Computed values

As5 C2 Nb6 W1 in No. 156 / PET-OMAD-S (machine-learned potential) / volume 15 Å³/atom